First-principles data

## α-cristobalite SiO2(101) with 4.9 NH2 per nm², etch step (*O)SiF3 + H2O(g) → *OH + SiF3(OH)(g) (H2O breaking the last Si-O back bond; once the site has reacted with 2 HF), 1.63 nm² cell
transition-state theory on RPBE//r2SCAN+rVV10 results
remark: r2SCAN+rVV10 missed its lab check on barriers; the surface is metastable, as it has a lower form
log10 of the reaction rate per free site in s⁻¹ from the gas phase at 1 Torr and 25 °C: -18.4
log10 of the reaction rate per free site in s⁻¹ from the gas phase at 1 Torr and 250 °C: -10.0
log10 of the reaction rate per free site in s⁻¹ from the gas phase at 1 Torr and 600 °C: -5.5